interstitial H in amorphous In-Ga-Zn oxide (In:Ga:Zn = 3:1:1), 168-atom sample no. 1, Fermi level at the conduction band minimum, against ½H2 / DD-PBE0 (remark: a learned potential made the glass; the activation energy is too high, to judge by measurements) / formation plus migration energy for long-range diffusion, from the lowest-energy site, charge state +1: 0.35 eV
amorphous In-Ga-Zn oxide (In:Ga:Zn = 3:1:2), Zn atom (bonded to 4 O at 1.90 to 2.05 Å) (the lower in coupling of 2 such), defect-free, quenched sample 4 / LAK on r2SCAN geometries (remark: such values missed their lab check; a learned potential made the glass; the sign means little, as η is near 1) / ⁶⁷Zn NMR quadrupolar coupling parameter C_Q: -19.3 MHz
gas-phase reaction Co(Me-amd)2 → CoH(Me-amd) + CH3NC(CH3)NCH2, Me-amd: N,N'-dimethylacetamidinate / ωB97M(2)//ωB97M-V (remark: the same calculation in ωB97M-V missed its lab check on main-group barriers; the saddle lies below the separated products; a ground state's spin is unsure; a bond opens before this saddle, over an unknown barrier) / activation enthalpy of an individual reaction step at 298 K: 163.8 kJ mol⁻¹
NiAl(110) at a terrace Br density of 1.1 per nm², etch step *AlBr + *Br → AlBr2(g) (the Al is an adatom, and takes Br from the terrace), 0.92 nm^2 surface supercell / r2SCAN+rVV10 / ΔZPE‡: -0.01 eV
a-Si2N2O surface with 1.7 NH2 nm⁻², 3.4 OH nm⁻² and 3.4 NH nm⁻², SiH4 adsorbed, 1.18 nm² surface unit cell, gas-phase pressure of 10 Pa / transition-state theory on r2SCAN+rVV10 (remark: not checked against measurements; one patch of a glass that a learned potential made; the slab has a lower form) / log10 of the equilibrium fractional coverage by the intact molecule at 250 °C, ignoring reactions: -7.9
free-standing TiO2(101) thin film (rutile, P42/mnm, 5 cation layers), clean slab / one-shot HSE06 on r2SCAN+rVV10 orbitals and geometries (remark: this method missed its lab check; the k-mesh can miss a band edge) / average bulk-referenced IP of the two surfaces: 7.47 eV
Pd(111) with a single Pd adatom / transition-state theory on PBEsol (remark: the same calculation in r2SCAN+rVV10 missed its lab check on barriers) / rate constant k_hop(25 °C) per path, easiest direction: 9e+09 s⁻¹ / rate constant k_hop(100 °C) per path, easiest direction: 2.7e+10 s⁻¹ / rate constant k_hop(250 °C) per path, easiest direction: 9.2e+10 s⁻¹
reaction of SiH2Cl2 with (CH3)2NNH2 to form SiHCl2NHN(CH3)2 and H2 in the gas phase / ωB97X-D3(BJ) / new Si–N bond length in the first product: 1.69 Å / Mayer bond order of the new Si-N bond in the first product: 1.26 / Hirshfeld charge q(Si) in the first product: 0.37 e / new H-H bond length (product 2): 0.76 Å / second-product Mayer bond order for the new H-H bond: 1.00
Al(CH3)2Cl2* → Al(CH3)Cl2* + CH3* on Al/Co-terminated CoAl(110) / optB88-vdW//rev-vdW-DF2 (remark: this method puts whole depositions too far uphill; a bond is so stretched that an adsorbate may be little more than its pieces; a pose with a barely broken bond is lower) / reaction energy for separately adsorbed reactants and products: -0.07 eV
isolated neutral H–Se atom pair, lowest state found, referenced to the free atoms / scalar-relativistic PBE0 (remark: not checked against measurements) / interatomic potential at 0.6 Å: 47.32 eV / interatomic potential at 0.7 Å: 27.05 eV / interatomic potential at 0.8 Å: 14.58 eV / interatomic potential at 0.9 Å: 6.925 eV / interatomic potential at 1 Å: 2.265 eV / interatomic potential at 1.1 Å: -0.510 eV
clean Cu(111), reaction Ta(NMe2)5 → Ta(NMe2)4* + NMe2* (Ta(NMe2)5 = pentakis(dimethylamido)tantalum) at a full inhibitor layer of acetylacetone (enol) (bound by Hacac → C5H7O2* + ½ H2; 2.7 per nm²), less one molecule per cell,, 1.48 nm² surface unit cell, gas-phase pressure of 10 Pa / transition-state theory on rev-vdW-DF2//r2SCAN+rVV10 (remark: not checked against measurements; an unconfirmed saddle; the inhibitors move aside, over an unknown barrier; the product can fall back, so it assumes a further step that takes 1 s; with estimated vibrations) / log10 of the net turnover frequency in s⁻¹ at 150 °C, neglecting competing reactions: -25.5 / log10 of the net turnover frequency in s⁻¹ at 250 °C, neglecting competing reactions: -23.5 / log10 of the net turnover frequency in s⁻¹ at 350 °C, neglecting competing reactions: -22.1
otherwise H-covered 3C-SiC(001)-2×1, band of the bend of SiH bonded to two C and Si (the lower in wavenumber of 2 such; one mode per cell) at the reacting site before the step C2H2(g) → C2H2* (at the two atoms of one dimer (bare Si and bare Si)), supercell cross-section 1.5 nm² / PBEsol (remark: less sure, as it couples to atoms that were held) / harmonic normal-mode frequency: 593 cm^-1
gaseous IrI4⁺, singlet, cation of: iridium tetraiodide / ωB97X-D3(BJ) / Hirshfeld charge on Ir: 0.15 e / partial charge per I atom (Hirshfeld): 0.21 e
bare (0001) surface of α-Al2O3, reaction Al* + Hacac(g) → Al(acac)* + H* (on O) at a top Al atom (originally bonded to 3 O), 1.37 nm^2 surface supercell / ωB97M-V//r2SCAN+rVV10 (remark: not checked against measurements) / energy of reaction for ligand uptake: -3.15 eV
one Sb atom adsorbed on free-standing monolayer h-BN perforated by a six-atom (one-ring) hole, at its adsorption site / r2SCAN+rVV10 (remark: this method missed its lab check) / d_⊥ from the sheet mid-plane: 0.00 Å
isolated neutral N–Mg atom pair, lowest state found, referenced to the free atoms / scalar-relativistic LDA (remark: not checked against measurements) / interatomic potential at 0.7 Å: 79.51 eV / interatomic potential at 0.8 Å: 50.58 eV / interatomic potential at 0.9 Å: 33.68 eV / interatomic potential at 1 Å: 22.74 eV / interatomic potential at 1.1 Å: 15.01 eV / interatomic potential at 1.2 Å: 9.423 eV